Simulation summary

Formula & Space group & Method & Result \\
\hline
La4Pd12Au intermetallic & #229 & r2SCAN meta-GGA & La 5d electron count per atom (filled states) 2.0; band center ε_5d − EF of occupied La states -3.07 eV; La 4f electron count per atom (filled states) 0.2; band center ε_4f − EF of occupied La states -2.55 eV; Pd 4d electron count per atom (filled states) 9.3; band center ε_4d − EF of occupied Pd states -2.94 eV \\
MnTiTe4 (manganese titanium telluride) & #12 & r2SCAN+rVV10 & cell volume per atom 27.0 Å³ per atom \\
Rb2HfBr2Cl4 & #139 & r2SCAN+rVV10 & hull distance 3 meV per atom; E_coh 4.03 eV/atom; theoretical density 4.05 g/cm3; formation energy with SOC -2.191 eV/atom \\
SrYMnSe4 & P21/m & r2SCAN+rVV10 & Y 4d electron count per atom (filled states) 1.8; Mn 3d electron count per atom (filled states) 5.4; VBM-referenced center of mass of the occupied Mn 3d partial DOS -2.76 eV; Se 4p electron count per atom (filled states) 4.8; VBM-referenced center of mass of the occupied Se 4p partial DOS -2.53 eV \\
K2Ti8O17 (potassium titanium oxide) & #12 & HSE06 hybrid DFT & calculated direct band gap 4.54 eV; calculated SOC-corrected band gap 4.52 eV \\
Ti6Sn2P (titanium tin phosphide) & #189 & r2SCAN meta-GGA & bulk modulus 128 GPa \\
CaAgSi (calcium silver silicide) & #187 & r2SCAN meta-GGA & Ca 3d PDOS at EF (states/eV/Ca atom) 0.11; Ag 4d PDOS at EF (states/eV/Ag atom) 0.035; Si 3p PDOS at EF (states/eV/Si atom) 0.24 \\
NbPd2Al3 intermetallic & #123 & r2SCAN meta-GGA & minimum Pd–Al interatomic distance 2.62 Å; minimum Nb–Al interatomic distance 2.87 Å \\